Simulation summary

- Y4SeS3 (No. 194): DFT (r2SCAN) average Bader volume of Y 15.5 Å^3, average Bader volume of Se 31.6 Å^3, average Bader volume of S 27.1 Å^3
- Sc8FeAg2 (No. 12): DFT (r2SCAN) average Bader volume of Sc 14.6 Å^3, average Bader volume of Fe 39.4 Å^3, average Bader volume of Ag 38.8 Å^3
- RhPt12In3 (P4/mmm): DFT (r2SCAN) average Bader volume of Rh 13.5 Å^3, average Bader volume of Pt 16.9 Å^3, average Bader volume of In 12.7 Å^3
- HgCdS2 (No. 115): r2SCAN+rVV10 average Bader volume of Hg 25.2 Å^3, average Bader volume of Cd 20.5 Å^3, average Bader volume of S 27.8 Å^3